Calculated properties

When a cobalt-on-ruthenium substitution (CoRu) in intermetallic Ru2Al3 (I4/mmm, No. 139) (Δμi ≤ 0 and vacancy E_f ≥ 0 as the only bounds on the rich limits, no limits from other compounds) is calculated with optB86b-vdW on r²SCAN geometries (remark: not checked against measurements), the solution energy (Ru-rich, Co from bulk Co) is 0.45 eV and the solution energy (Al-rich, Co from bulk Co) is -1.22 eV.
When a surface Si atom (bonded to 2 Si and 4 Ti, and to C of the adsorbate; 0.1 Å below the adsorbate-free surface's top heavy atom) beside intact adsorbed CF on bare (001) surface of C54-TiSi2 (areal coverage of 0.64 per square nanometer) is calculated with r²SCAN ΔSCF on r²SCAN+rVV10 geometries (remark: its lab check passed, but had no case like this; the thin slab distorts; the surface is metastable, as it has a lower form; at best metastable, as a reacted form is lower), the core-level Si 2p3/2 binding energy (from the Fermi level, calibrated to one measured line) is 99.34 eV, the core-level Si 2p3/2 binding-energy shift (relative to the substrate's own line) is 0.36 eV, the initial-state part of the Si 2p3/2 shift (relative to the substrate's own line) is 0.31 eV and the final-state (screening) part of the Si 2p3/2 shift (relative to the substrate's own line) is 0.05 eV.
When the surface reaction HfHCl2_ads → HfHCl_ads + Cl_ads on HfN(100), Hf/N termination is calculated with rev-vdW-DF2, the Hf-Cl distance in the transition state (breaking bond) is 3.41 Å, the magnitude of the transition state's imaginary frequency (rigid slab) is 68 cm-1, the net Bader charge on the adsorbate in the transition state is -0.92 e and the zero-point correction to the forward barrier is -0.01 eV.
When the reaction N-SiCl3* + NH2 → N-SiCl2(NH2)* + Cl (ligand's substitution by a radical; following N-H* + SiCl4 → N-SiCl3* + HCl; the grafted Si is bonded to one NH of the surface) on (0001) surface of β-Si3N4 covered by 6.0 NH2 and 6.0 NH per nm² (A = 1.50 nm² per surface cell) is calculated with transition-state theory on HSE06-D3(BJ)//r²SCAN+rVV10 with a CCSD(T) cluster correction (remark: not checked against measurements; its electronic state is in doubt; the products lie above the transition state), the log10 of the rate of crossing the barrier in s⁻¹ (from the gas at 1 Torr, per free site, 100 °C) is -1.0, the log10 of the rate of crossing the barrier in s⁻¹ (from the gas at 1 Torr, per free site, 200 °C) is -0.4, the log10 of the rate of crossing the barrier in s⁻¹ (from the gas at 1 Torr, per free site, 300 °C) is 0.1, the log10 of the rate of crossing the barrier in s⁻¹ (from the gas at 1 Torr, per free site, 400 °C) is 0.4, the log10 of the rate constant of crossing the barrier in s⁻¹ (from the start of the path, 100 °C) is 5.2 and the log10 of the rate constant of crossing the barrier in s⁻¹ (from the start of the path, 200 °C) is 6.5.
When the reaction CoH(PF3)4* → CoH(PF3)3* + PF3* on Si-terminated CoSi2(111) precovered with 4.7 I per nm² (1.49 nm² cell) is calculated with RPBE//rev-vdW-DF2 (remark: only an estimate, as no saddle converged; the reactant is unbound in this method, so this means little), the activation barrier from the adsorbed reactant is 1.91 eV.
When Ca on Hf's site next to a vacancy of O in monoclinic HfO2 (P21/c) (in its lowest form at each charge) is calculated with r2SCAN (remark: not checked against measurements), the lowest principal value of the elastic dipole (positive if it expands the crystal) (charge -2, Fermi level at the valence band top) is 3.5 eV, the middle principal value of the elastic dipole (positive if it expands the crystal) (charge -2, Fermi level at the valence band top) is 6.5 eV and the highest principal value of the elastic dipole (positive if it expands the crystal) (charge -2, Fermi level at the valence band top) is 15.7 eV.
When a C atom (bonded to 3 H and Pt; one of 3 alike) of intact adsorbed Pt(MeCp)Me3 on uncovered (0001) face of ruthenium (areal coverage of 0.99 per square nanometer) is calculated with PBEsol ΔSCF on r²SCAN+rVV10 geometries (remark: not checked against measurements; partly dissociated, with a bond stretched by over 18%; at best metastable, as a reacted form is lower), the core-level C 1s binding-energy shift (relative to C bonded to 3 H and Pt in gaseous Pt(MeCp)Me3, after adding the adsorbate-free surface's work function) is -0.87 eV.
When the recoil ejection of Pd from the surface of bare Pd(111) (kick along the outward normal to the Pd atom, which has 9 Pd-Pd bonds to the surface and is outermost, 0.79 nm² cell at 0 K) is calculated with PBEsol on r²SCAN geometries (remark: the same calculation in r2SCAN missed its lab check on differences between elements' cohesive energies), the frozen-atom removal energy (to take neutral Pd far away with every atom frozen) is 5.69 eV.